Relaxed structures from a DFT study of these cases:
- H2 adsorbed on β-Si3N4(0001) with 6.0 OH and 6.0 NH per nm², carrying the product of O-H* + MoCp2H2 → O-MoH(C5H5)2* + H2
- the reaction MoH(C5H5)2* + H2 → MoH2(C5H5)2* + H* (with that H on an atom that held the fragment, and then MoC10H12 leaves to the gas) on β-Si3N4(0001) with 6.0 OH and 6.0 NH per nm², carrying the product of O-H* + MoCp2H2 → O-MoH(C5H5)2* + H2
- the reaction MoH(C5H5)2* + H2 → MoH2(C5H5)* + CpH on β-Si3N4(0001) with 6.0 OH and 6.0 NH per nm², carrying the product of O-H* + MoCp2H2 → O-MoH(C5H5)2* + H2

They can include metastable forms and reference structures, such as a clean host or a free molecule. Learned potentials proposed many of the starting structures, and made any amorphous part.

A slab (C10H46MoN60O9Si45), relaxed in r2SCAN+rVV10 with the first 60 atoms held:
171
Lattice="13.1581 0 0 -6.5791 11.3953 0 0 0 27.5" pbc="T T F"
H 10.907 0.976 6
H 6.859 1.361 6
H 1.971 1.461 6
H 4.328 4.775 6
H 0.28 5.159 6
H 8.55 5.26 6
H -2.251 8.573 6
H 6.859 8.958 6
H 1.971 9.058 6
H 4.546 1.866 6.36
H -0.657 2.727 6.36
H 9.269 3.005 6.359
H -2.033 5.664 6.36
H 5.922 6.525 6.36
H 2.689 6.803 6.359
H 4.546 9.463 6.36
H -0.657 10.323 6.36
H -3.89 10.602 6.359
N 8.772 0 7.197
Si 10.487 0.212 7.197
Si 7.731 1.379 7.197
Si 1.52 2.207 7.197
N -0.203 2.392 7.197
N 4.609 2.426 7.197
N 8.752 2.779 7.197
N 2.193 3.798 7.197
Si 3.908 4.011 7.197
Si 1.152 5.177 7.197
Si 8.099 6.006 7.197
N -1.97 6.225 7.197
N 6.376 6.191 7.197
N 2.173 6.577 7.197
N -4.386 7.597 7.197
Si -2.672 7.809 7.197
Si 7.731 8.975 7.197
Si 1.52 9.804 7.197
N -0.203 9.989 7.197
N 4.609 10.023 7.197
N -4.406 10.375 7.197
N 4.386 0 8.649
N 10.985 1.02 8.649
N 1.97 1.372 8.649
N 6.783 1.406 8.649
Si 5.059 1.591 8.649
Si -1.152 2.42 8.649
Si 9.251 3.586 8.649
N -2.193 3.799 8.649
N 4.406 4.818 8.649
N 0.203 5.205 8.649
N 8.549 5.171 8.649
Si -1.52 5.389 8.649
Si 5.427 6.218 8.649
Si 2.672 7.384 8.649
N 4.386 7.597 8.649
N -2.173 8.617 8.649
N 1.97 8.969 8.649
N 6.782 9.003 8.649
Si 5.059 9.188 8.649
Si -1.152 10.017 8.649
Si -3.908 11.183 8.649
N 8.774 0.003 10.118
Si 10.493 0.199 10.097
Si 7.737 1.388 10.101
Si 1.504 2.207 10.098
N -0.221 2.398 10.098
N 4.615 2.406 10.102
N 8.764 2.789 10.095
N 2.192 3.797 10.126
Si 3.914 3.993 10.097
Si 1.162 5.191 10.098
Si 8.084 6.008 10.095
N -1.966 6.214 10.095
N 6.357 6.191 10.099
N 2.189 6.59 10.099
N 8.767 7.596 10.119
Si -2.67 7.803 10.111
Si 7.737 8.987 10.099
Si 1.51 9.806 10.098
N -0.218 9.994 10.103
N 4.62 10.008 10.099
N -4.398 10.388 10.098
N 10.998 0.994 11.549
N 0.221 5.236 11.55
N 8.519 5.169 11.543
N 1.998 8.993 11.538
N 1.934 1.371 11.552
N 6.797 1.42 11.557
Si 5.077 1.577 11.566
Si -1.168 2.41 11.558
Si 9.249 3.602 11.551
N 4.411 4.791 11.55
Si -1.501 5.396 11.553
Si 5.413 6.198 11.56
Si 2.674 7.411 11.556
N -2.191 8.596 11.57
N 6.799 9.025 11.553
Si 5.078 9.184 11.562
Si -1.164 9.988 11.571
Si -3.913 11.195 11.562
N -2.19 3.806 11.65
N 4.394 7.593 11.662
N -2.199 11.39 11.653
N -0.159 9.949 12.942
Si 10.463 0.22 13.013
Si 7.726 1.359 13.029
Si 1.526 2.221 13.013
N -0.176 2.436 12.968
N 4.561 2.444 12.967
N 8.778 2.724 12.951
Si 3.885 4.019 13.017
Si 1.152 5.17 13.017
Si 8.109 6.011 13.004
N -2.024 6.235 12.967
N 6.403 6.205 12.972
N 2.188 6.537 12.964
Si 7.731 8.946 13.021
Si 1.523 9.81 13.009
N 4.566 10.039 12.972
N -4.399 10.326 12.979
Si -2.676 7.841 13.077
N 2.187 11.392 13.15
N 2.185 3.802 13.165
N 8.764 7.583 13.153
H -2.55 5.58 13.543
H 4.111 1.825 13.639
H 9.551 2.626 13.608
H -0.478 3.162 13.618
H 2.959 6.449 13.625
H 6.109 6.94 13.615
H 4.082 9.417 13.62
H -3.607 10.183 13.611
H -0.688 9.593 13.745
H 1.882 0.39 14.12
H -0.603 5.778 14.13
H 11.846 1.411 14.213
H 8.45 4.196 14.175
H 5.268 5.209 14.21
H 1.838 8.031 14.232
H 5.997 9.543 14.208
O 10.935 1.088 14.315
O 2.02 1.344 14.3
H 6.065 2.07 14.25
O 4.358 4.884 14.32
O 8.617 5.149 14.301
O 0.149 5.177 14.309
O -2.175 8.691 14.327
O 6.73 8.911 14.314
O 2.027 8.979 14.328
O 6.804 1.453 14.363
H -1.801 11.301 14.589
H -2.519 6.06 15.408
C -1.786 11.108 15.649
H 0.295 10.33 15.941
H -3.971 9.329 15.967
H 2.77 0.363 16.288
C -2.574 6.614 16.326
C -0.689 10.518 16.339
H 8.412 7.043 16.422
Mo -2.399 8.998 16.437
C -2.86 11.315 16.537
C -3.765 7.151 16.852
H -0.453 6.668 16.98
C -1.477 6.968 17.132
C -1.121 10.355 17.691
C -2.467 10.828 17.809
C -3.431 7.856 18.051
C -2.013 7.73 18.226
H -0.507 9.991 18.497
H -4.131 8.309 18.733
H -3.064 10.854 18.705
H -1.456 8.079 19.079

A slab (C10H48MoN60O9Si45), relaxed in r2SCAN+rVV10 with the first 60 atoms held:
173
Lattice="13.1581 0 0 -6.5791 11.3953 0 0 0 27.5" pbc="T T F"
H 10.907 0.976 6
H 6.859 1.361 6
H 1.971 1.461 6
H 4.328 4.775 6
H 0.28 5.159 6
H 8.55 5.26 6
H -2.251 8.573 6
H 6.859 8.958 6
H 1.971 9.058 6
H 4.546 1.866 6.36
H -0.657 2.727 6.36
H 9.269 3.005 6.359
H -2.033 5.664 6.36
H 5.922 6.525 6.36
H 2.689 6.803 6.359
H 4.546 9.463 6.36
H -0.657 10.323 6.36
H -3.89 10.602 6.359
N 8.772 0 7.197
Si 10.487 0.212 7.197
Si 7.731 1.379 7.197
Si 1.52 2.207 7.197
N -0.203 2.392 7.197
N 4.609 2.426 7.197
N 8.752 2.779 7.197
N 2.193 3.798 7.197
Si 3.908 4.011 7.197
Si 1.152 5.177 7.197
Si 8.099 6.006 7.197
N -1.97 6.225 7.197
N 6.376 6.191 7.197
N 2.173 6.577 7.197
N -4.386 7.597 7.197
Si -2.672 7.809 7.197
Si 7.731 8.975 7.197
Si 1.52 9.804 7.197
N -0.203 9.989 7.197
N 4.609 10.023 7.197
N -4.406 10.375 7.197
N 4.386 0 8.649
N 10.985 1.02 8.649
N 1.97 1.372 8.649
N 6.783 1.406 8.649
Si 5.059 1.591 8.649
Si -1.152 2.42 8.649
Si 9.251 3.586 8.649
N -2.193 3.799 8.649
N 4.406 4.818 8.649
N 0.203 5.205 8.649
N 8.549 5.171 8.649
Si -1.52 5.389 8.649
Si 5.427 6.218 8.649
Si 2.672 7.384 8.649
N 4.386 7.597 8.649
N -2.173 8.617 8.649
N 1.97 8.969 8.649
N 6.782 9.003 8.649
Si 5.059 9.188 8.649
Si -1.152 10.017 8.649
Si -3.908 11.183 8.649
N 8.774 0.003 10.117
Si 10.493 0.199 10.097
Si 7.737 1.389 10.101
Si 1.504 2.207 10.098
N -0.221 2.399 10.098
N 4.615 2.406 10.102
N 8.763 2.789 10.095
N 2.193 3.797 10.126
Si 3.914 3.993 10.098
Si 1.162 5.191 10.097
Si 8.083 6.008 10.095
N -1.966 6.214 10.095
N 6.357 6.191 10.099
N 2.189 6.59 10.099
N 8.767 7.596 10.119
Si -2.671 7.803 10.111
Si 7.737 8.987 10.099
Si 1.511 9.807 10.097
N -0.217 9.994 10.103
N 4.62 10.008 10.099
N -4.398 10.388 10.098
N 10.999 0.994 11.549
N 0.221 5.235 11.549
N 8.517 5.169 11.544
N 1.998 8.993 11.538
N 1.934 1.371 11.552
N 6.797 1.421 11.557
Si 5.077 1.575 11.565
Si -1.169 2.41 11.557
Si 9.248 3.602 11.552
N 4.413 4.789 11.552
Si -1.501 5.396 11.553
Si 5.413 6.199 11.56
Si 2.673 7.411 11.556
N -2.191 8.595 11.569
N 6.8 9.026 11.553
Si 5.078 9.184 11.561
Si -1.163 9.987 11.571
Si -3.913 11.195 11.561
N -2.191 3.806 11.65
N 4.394 7.594 11.661
N -2.198 11.389 11.652
N -0.158 9.948 12.942
Si 10.464 0.22 13.013
Si 7.727 1.359 13.029
Si 1.526 2.22 13.012
N -0.176 2.437 12.967
N 4.556 2.438 12.966
N 8.78 2.722 12.95
Si 3.886 4.017 13.017
Si 1.152 5.17 13.016
Si 8.108 6.013 13.005
N -2.024 6.234 12.967
N 6.404 6.213 12.972
N 2.186 6.537 12.962
Si 7.732 8.947 13.021
Si 1.523 9.81 13.009
N 4.566 10.038 12.972
N -4.398 10.327 12.979
Si -2.675 7.84 13.076
N 2.188 11.391 13.149
N 2.185 3.801 13.166
N 8.765 7.585 13.153
H -2.552 5.58 13.542
H 4.106 1.819 13.639
H 9.553 2.624 13.608
H -0.478 3.163 13.617
H 2.952 6.458 13.63
H 6.107 6.947 13.615
H 4.083 9.415 13.619
H -3.605 10.184 13.61
H -0.688 9.593 13.746
H 1.881 0.39 14.119
H -0.601 5.778 14.132
H 11.847 1.412 14.211
H 6.062 2.067 14.248
H 8.45 4.197 14.174
H 5.269 5.209 14.21
H 5.998 9.545 14.207
O 10.936 1.087 14.315
O 2.017 1.344 14.301
O 4.361 4.879 14.321
O 0.15 5.174 14.308
O 8.616 5.15 14.301
H 1.832 8.037 14.253
O -2.173 8.69 14.327
O 6.732 8.915 14.315
O 2.029 8.985 14.33
O 6.803 1.452 14.362
H -1.808 11.301 14.59
H -2.489 6.055 15.406
C -1.794 11.108 15.65
H 0.291 10.339 15.943
H -3.972 9.319 15.967
H 2.329 6.31 16.221
H 2.759 0.353 16.288
C -2.554 6.607 16.324
C -0.695 10.522 16.34
H 2.416 7.026 16.404
H 8.429 7.023 16.408
Mo -2.398 8.994 16.436
C -2.87 11.309 16.537
C -3.751 7.139 16.844
H -0.436 6.676 16.987
C -1.464 6.967 17.136
C -1.127 10.356 17.692
C -2.476 10.823 17.809
C -3.427 7.845 18.045
C -2.009 7.727 18.227
H -0.513 9.994 18.499
H -4.133 8.292 18.725
H -3.074 10.846 18.705
H -1.458 8.08 19.081

A slab (C10H48MoN60O9Si45), relaxed in r2SCAN+rVV10 with the first 60 atoms held:
173
Lattice="13.1581 0 0 -6.5791 11.3953 0 0 0 27.5" pbc="T T F"
H 10.907 0.976 6
H 6.859 1.361 6
H 1.971 1.461 6
H 4.328 4.775 6
H 0.28 5.159 6
H 8.55 5.26 6
H -2.251 8.573 6
H 6.859 8.958 6
H 1.971 9.058 6
H 4.546 1.866 6.36
H -0.657 2.727 6.36
H 9.269 3.005 6.359
H -2.033 5.664 6.36
H 5.922 6.525 6.36
H 2.689 6.803 6.359
H 4.546 9.463 6.36
H -0.657 10.323 6.36
H -3.89 10.602 6.359
N 8.772 0 7.197
Si 10.487 0.212 7.197
Si 7.731 1.379 7.197
Si 1.52 2.207 7.197
N -0.203 2.392 7.197
N 4.609 2.426 7.197
N 8.752 2.779 7.197
N 2.193 3.798 7.197
Si 3.908 4.011 7.197
Si 1.152 5.177 7.197
Si 8.099 6.006 7.197
N -1.97 6.225 7.197
N 6.376 6.191 7.197
N 2.173 6.577 7.197
N -4.386 7.597 7.197
Si -2.672 7.809 7.197
Si 7.731 8.975 7.197
Si 1.52 9.804 7.197
N -0.203 9.989 7.197
N 4.609 10.023 7.197
N -4.406 10.375 7.197
N 4.386 0 8.649
N 10.985 1.02 8.649
N 1.97 1.372 8.649
N 6.783 1.406 8.649
Si 5.059 1.591 8.649
Si -1.152 2.42 8.649
Si 9.251 3.586 8.649
N -2.193 3.799 8.649
N 4.406 4.818 8.649
N 0.203 5.205 8.649
N 8.549 5.171 8.649
Si -1.52 5.389 8.649
Si 5.427 6.218 8.649
Si 2.672 7.384 8.649
N 4.386 7.597 8.649
N -2.173 8.617 8.649
N 1.97 8.969 8.649
N 6.782 9.003 8.649
Si 5.059 9.188 8.649
Si -1.152 10.017 8.649
Si -3.908 11.183 8.649
N 8.774 0.003 10.118
Si 10.493 0.198 10.096
Si 7.741 1.391 10.101
Si 1.507 2.205 10.096
N -0.217 2.394 10.095
N 4.619 2.408 10.103
N 8.767 2.791 10.098
N 2.197 3.794 10.127
Si 3.918 3.993 10.097
Si 1.162 5.183 10.098
Si 8.086 6.006 10.098
N -1.963 6.219 10.1
N 6.358 6.19 10.097
N 2.184 6.587 10.101
N 8.763 7.595 10.113
Si -2.676 7.809 10.109
Si 7.737 8.986 10.098
Si 1.51 9.807 10.097
N -0.217 9.995 10.102
N 4.617 10.007 10.098
N -4.403 10.39 10.096
N 11 0.991 11.548
N 1.942 1.37 11.548
N 8.529 5.172 11.548
N 1.996 8.992 11.539
N 6.804 1.42 11.558
Si 5.085 1.576 11.564
Si -1.167 2.408 11.55
Si 9.259 3.607 11.557
N -2.181 3.805 11.645
N 4.418 4.791 11.55
N 0.225 5.202 11.559
Si -1.504 5.406 11.566
Si 5.421 6.202 11.559
Si 2.671 7.411 11.554
N -2.232 8.633 11.553
N 6.797 9.026 11.552
Si 5.077 9.182 11.56
Si -1.169 9.991 11.566
Si -3.909 11.189 11.559
N 4.383 0.001 11.652
N 4.391 7.591 11.662
N 8.785 2.721 12.95
N -1.962 6.302 12.934
N -0.164 9.945 12.937
Si 10.463 0.218 13.011
Si 7.733 1.36 13.029
Si 1.535 2.211 13.004
N -0.167 2.425 12.959
N 4.575 2.438 12.97
Si 3.907 4.013 13.012
Si 1.168 5.155 12.996
Si 8.129 6.007 13.018
N 6.414 6.217 12.963
N 2.183 6.533 12.967
Si 7.732 8.945 13.018
Si 1.517 9.809 13.008
N 4.565 10.035 12.972
N -4.404 10.334 12.982
N 8.769 7.588 13.148
Si -2.671 7.852 13.065
N 2.206 3.792 13.17
N 2.188 11.387 13.152
H 4.121 1.818 13.638
H 9.547 2.648 13.622
H -0.493 3.143 13.602
H 2.965 6.444 13.616
H 6.122 6.954 13.605
H 4.079 9.413 13.617
H -3.604 10.175 13.603
H -0.696 9.592 13.74
H -1.606 5.889 13.786
H 1.89 0.388 14.116
H 11.86 1.391 14.201
H 8.402 4.191 14.195
H 5.284 5.228 14.186
H 1.823 8.026 14.222
H 5.995 9.544 14.198
O 10.947 1.079 14.315
O 2.02 1.344 14.303
H 6.074 2.069 14.251
O 4.38 4.882 14.316
O 0.154 5.125 14.312
O 8.544 5.143 14.337
O -2.196 8.718 14.319
O 6.731 8.917 14.313
O 2.018 8.972 14.327
O 6.812 1.449 14.365
H -1.794 11.305 14.604
H 0.598 4.8 15.102
H -2.774 6.103 15.297
C -1.791 11.102 15.663
H -3.989 9.29 16.007
H 0.289 10.332 15.963
H 2.733 5.598 16.124
C -2.685 6.617 16.237
H 2.751 0.325 16.283
Mo -2.4 8.97 16.429
C -0.7 10.508 16.356
H 2.221 5.999 16.489
C -2.878 11.284 16.538
H 8.339 7.072 16.588
H -0.497 6.613 16.67
C -1.494 6.915 16.941
C -3.796 7.141 16.92
C -1.145 10.322 17.703
C -2.497 10.782 17.81
C -1.896 7.629 18.123
C -3.322 7.788 18.1
H -0.537 9.963 18.514
H -3.104 10.799 18.701
H -1.246 7.923 18.928
H -3.936 8.233 18.866

A slab (C10H46MoN60O9Si45), relaxed in r2SCAN+rVV10 with the first 60 atoms held:
171
Lattice="13.1581 0 0 -6.5791 11.3953 0 0 0 27.5" pbc="T T F"
H 10.907 0.976 6
H 6.859 1.361 6
H 1.971 1.461 6
H 4.328 4.775 6
H 0.28 5.159 6
H 8.55 5.26 6
H -2.251 8.573 6
H 6.859 8.958 6
H 1.971 9.058 6
H 4.546 1.866 6.36
H -0.657 2.727 6.36
H 9.268 3.005 6.359
H -2.033 5.664 6.36
H 5.922 6.525 6.36
H 2.69 6.803 6.359
H 4.546 9.463 6.36
H -0.657 10.323 6.36
H -3.89 10.602 6.359
N 8.772 0 7.197
Si 10.487 0.212 7.197
Si 7.731 1.378 7.197
Si 1.52 2.207 7.197
N -0.203 2.392 7.197
N 4.609 2.426 7.197
N 8.752 2.779 7.197
N 2.193 3.798 7.197
Si 3.908 4.011 7.197
Si 1.152 5.177 7.197
Si 8.099 6.006 7.197
N -1.97 6.225 7.197
N 6.376 6.19 7.197
N 2.173 6.577 7.197
N -4.386 7.597 7.197
Si -2.672 7.809 7.197
Si 7.731 8.975 7.197
Si 1.52 9.804 7.197
N -0.203 9.989 7.197
N 4.609 10.023 7.197
N -4.406 10.375 7.197
N 4.386 0 8.649
N 10.985 1.02 8.649
N 1.97 1.372 8.649
N 6.782 1.406 8.649
Si 5.059 1.591 8.649
Si -1.152 2.42 8.649
Si 9.251 3.586 8.649
N -2.193 3.798 8.649
N 4.406 4.818 8.649
N 0.203 5.205 8.649
N 8.549 5.171 8.649
Si -1.52 5.39 8.649
Si 5.427 6.218 8.649
Si 2.672 7.384 8.649
N 4.386 7.597 8.649
N -2.173 8.617 8.649
N 1.97 8.969 8.649
N 6.782 9.003 8.649
Si 5.059 9.188 8.649
Si -1.152 10.017 8.649
Si -3.908 11.183 8.649
N 8.773 0.003 10.118
Si 10.493 0.199 10.097
Si 7.737 1.388 10.101
Si 1.504 2.207 10.098
N -0.221 2.398 10.099
N 4.614 2.406 10.102
N 8.764 2.789 10.095
N 2.192 3.797 10.126
Si 3.913 3.993 10.098
Si 1.162 5.191 10.098
Si 8.083 6.009 10.095
N -1.966 6.214 10.096
N 6.357 6.191 10.099
N 2.189 6.589 10.1
N 8.767 7.597 10.119
Si -2.671 7.803 10.112
Si 7.737 8.987 10.099
Si 1.51 9.806 10.098
N -0.218 9.994 10.104
N 4.62 10.008 10.099
N -4.399 10.389 10.098
N 10.998 0.994 11.55
N 8.519 5.169 11.543
N 1.998 8.993 11.539
N 1.934 1.372 11.553
N 6.797 1.42 11.558
Si 5.077 1.576 11.566
Si -1.168 2.41 11.558
Si 9.249 3.602 11.552
N 4.411 4.791 11.551
N 0.221 5.236 11.551
Si -1.501 5.397 11.555
Si 5.413 6.198 11.56
Si 2.674 7.41 11.557
N -2.191 8.596 11.57
N 6.799 9.024 11.553
Si 5.078 9.184 11.562
Si -1.164 9.988 11.572
Si -3.913 11.195 11.562
N -2.191 3.806 11.651
N 4.394 7.593 11.662
N -2.199 11.39 11.654
N -0.159 9.949 12.942
Si 10.463 0.22 13.013
Si 7.726 1.359 13.029
Si 1.526 2.22 13.013
N -0.176 2.436 12.968
N 4.561 2.444 12.967
N 8.779 2.723 12.95
Si 3.885 4.019 13.017
Si 1.152 5.17 13.018
Si 8.109 6.01 13.004
N -2.024 6.235 12.969
N 6.404 6.205 12.972
N 2.188 6.537 12.964
Si 7.731 8.946 13.021
Si 1.522 9.81 13.009
N 4.566 10.038 12.973
N -4.4 10.326 12.978
Si -2.676 7.841 13.077
N 2.187 11.391 13.149
N 2.185 3.801 13.166
N 8.764 7.583 13.154
H -2.548 5.582 13.548
H 4.112 1.824 13.64
H 9.551 2.626 13.608
H -0.478 3.161 13.618
H 2.959 6.449 13.625
H 6.109 6.941 13.614
H 4.082 9.416 13.62
H -3.61 10.187 13.613
H -0.689 9.591 13.744
H 1.879 0.391 14.126
H -0.6 5.78 14.135
H 11.846 1.41 14.214
H 8.449 4.196 14.174
H 5.269 5.209 14.21
H 1.837 8.03 14.233
H 5.997 9.542 14.21
O 10.934 1.088 14.316
O 2.02 1.345 14.302
H 6.067 2.071 14.253
O 4.358 4.883 14.321
O 8.617 5.149 14.301
O 0.15 5.175 14.31
O -2.174 8.691 14.328
O 6.73 8.909 14.314
O 2.026 8.979 14.328
O 6.806 1.453 14.364
H -1.787 11.304 14.59
H -2.519 6.066 15.434
C -1.775 11.112 15.65
H -3.986 9.393 15.921
H 0.289 10.284 15.943
H 2.799 0.418 16.292
C -2.622 6.632 16.34
H 8.367 7.097 16.31
C -0.689 10.498 16.341
Mo -2.435 9.022 16.431
C -2.841 11.348 16.541
C -3.833 7.197 16.792
H -0.54 6.674 17.106
C -1.569 6.982 17.201
C -1.124 10.346 17.692
C -2.457 10.854 17.811
C -3.555 7.911 18.001
C -2.151 7.77 18.253
H -0.521 9.963 18.498
H -4.286 8.379 18.64
H -3.056 10.887 18.707
H -1.634 8.128 19.127

A slab (C10H48MoN60O9Si45), relaxed in r2SCAN+rVV10 with the first 60 atoms held:
173
Lattice="13.1581 0 0 -6.5791 11.3953 0 0 0 27.5" pbc="T T F"
H 10.907 0.976 6
H 6.859 1.361 6
H 1.971 1.461 6
H 4.328 4.775 6
H 0.28 5.159 6
H 8.55 5.26 6
H -2.251 8.573 6
H 6.859 8.958 6
H 1.971 9.058 6
H 4.546 1.866 6.36
H -0.657 2.727 6.36
H 9.269 3.005 6.359
H -2.033 5.664 6.36
H 5.922 6.525 6.36
H 2.689 6.803 6.359
H 4.546 9.463 6.36
H -0.657 10.323 6.36
H -3.89 10.602 6.359
N 8.772 0 7.197
Si 10.487 0.212 7.197
Si 7.731 1.379 7.197
Si 1.52 2.207 7.197
N -0.203 2.392 7.197
N 4.609 2.426 7.197
N 8.752 2.779 7.197
N 2.193 3.798 7.197
Si 3.908 4.011 7.197
Si 1.152 5.177 7.197
Si 8.099 6.006 7.197
N -1.97 6.225 7.197
N 6.376 6.191 7.197
N 2.173 6.577 7.197
N -4.386 7.597 7.197
Si -2.672 7.809 7.197
Si 7.731 8.975 7.197
Si 1.52 9.804 7.197
N -0.203 9.989 7.197
N 4.609 10.023 7.197
N -4.406 10.375 7.197
N 4.386 0 8.649
N 10.985 1.02 8.649
N 1.97 1.372 8.649
N 6.783 1.406 8.649
Si 5.059 1.591 8.649
Si -1.152 2.42 8.649
Si 9.251 3.586 8.649
N -2.193 3.799 8.649
N 4.406 4.818 8.649
N 0.203 5.205 8.649
N 8.549 5.171 8.649
Si -1.52 5.389 8.649
Si 5.427 6.218 8.649
Si 2.672 7.384 8.649
N 4.386 7.597 8.649
N -2.173 8.617 8.649
N 1.97 8.969 8.649
N 6.782 9.003 8.649
Si 5.059 9.188 8.649
Si -1.152 10.017 8.649
Si -3.908 11.183 8.649
N 8.774 0.003 10.118
Si 10.493 0.199 10.097
Si 7.737 1.388 10.101
Si 1.504 2.207 10.098
N -0.221 2.398 10.099
N 4.615 2.407 10.102
N 8.763 2.789 10.095
N 2.192 3.797 10.126
Si 3.914 3.993 10.097
Si 1.162 5.191 10.098
Si 8.084 6.008 10.095
N -1.966 6.214 10.094
N 6.358 6.191 10.099
N 2.189 6.589 10.099
N 8.767 7.596 10.119
Si -2.67 7.803 10.111
Si 7.738 8.987 10.099
Si 1.511 9.806 10.097
N -0.218 9.994 10.103
N 4.62 10.008 10.099
N -4.398 10.388 10.098
N 10.999 0.994 11.549
N 4.411 4.791 11.549
N 0.221 5.235 11.549
N 8.518 5.169 11.544
N 1.998 8.992 11.537
N 1.934 1.372 11.552
N 6.798 1.419 11.558
Si 5.077 1.577 11.567
Si -1.168 2.409 11.558
Si 9.248 3.601 11.552
Si -1.501 5.395 11.553
Si 5.413 6.199 11.559
Si 2.674 7.41 11.556
N -2.191 8.596 11.57
N 6.8 9.025 11.553
Si 5.079 9.184 11.561
Si -1.163 9.988 11.572
Si -3.912 11.196 11.562
N -2.192 3.805 11.65
N 4.394 7.594 11.661
N -2.198 11.391 11.654
N -0.158 9.949 12.942
Si 10.464 0.219 13.013
Si 7.727 1.356 13.029
Si 1.527 2.221 13.013
N -0.175 2.437 12.967
N 4.561 2.446 12.966
N 8.777 2.722 12.951
Si 3.885 4.02 13.014
Si 1.151 5.171 13.017
Si 8.108 6.012 13.004
N -2.025 6.233 12.966
N 6.403 6.211 12.971
N 2.187 6.537 12.963
Si 7.732 8.947 13.021
Si 1.523 9.809 13.009
N 4.567 10.037 12.973
N -4.398 10.327 12.979
Si -2.675 7.84 13.076
N 2.189 11.389 13.147
N 2.185 3.802 13.166
N 8.765 7.584 13.153
H -2.553 5.578 13.541
H 9.55 2.625 13.609
H -0.478 3.162 13.618
H 2.959 6.448 13.623
H 6.109 6.948 13.612
H 4.082 9.415 13.619
H -3.606 10.184 13.611
H 4.129 1.829 13.651
H -0.687 9.592 13.745
H 1.881 0.391 14.122
H -0.605 5.778 14.127
H 11.846 1.411 14.213
H 8.449 4.197 14.174
H 5.267 5.22 14.199
H 1.838 8.029 14.231
H 5.998 9.543 14.208
O 10.935 1.088 14.315
O 2.019 1.345 14.302
H 6.089 2.075 14.293
O 4.356 4.893 14.314
O 8.615 5.15 14.301
O 0.148 5.178 14.308
O -2.171 8.686 14.328
O 6.732 8.913 14.314
O 2.028 8.978 14.327
O 6.813 1.436 14.368
H -1.82 11.296 14.589
H -2.498 6.052 15.402
C -1.805 11.101 15.649
H 0.284 10.342 15.94
H -3.973 9.302 15.966
H 2.747 0.341 16.29
H 4.886 3.185 16.296
C -2.554 6.602 16.321
C -0.702 10.522 16.339
H 8.429 7.011 16.426
Mo -2.398 8.987 16.437
C -2.881 11.297 16.537
H 5.234 2.585 16.568
C -3.748 7.127 16.854
H -0.43 6.674 16.966
C -1.456 6.964 17.123
C -1.132 10.355 17.691
C -2.482 10.816 17.809
C -3.415 7.831 18.053
C -1.995 7.718 18.222
H -0.515 9.997 18.498
H -4.116 8.276 18.739
H -3.079 10.838 18.707
H -1.438 8.07 19.073
